| formula | case | theory | remark | core-level Hf 4f7/2 binding energy (from the vacuum level of the adsorbate-free surface, calibrated to one measured line) [eV] |
|---|---|---|---|---|
| clean (001) face of HfO2 in the monoclinic phase | surface Hf atom (bonded to 6 O, and to O of the adsorbate; 1.2 Å below the adsorbate-free surface's top heavy atom) beside intact adsorbed RuO4, surface coverage 0.95 nm⁻² | PBEsol ΔSCF on r2SCAN+rVV10 geometries | its lab check passed, but had no case like this; the surface is metastable, as it has a lower form; its calibration, in a metal, may not carry over; a bond of the surface opens; less sure for a transition metal in a compound | 21.63 |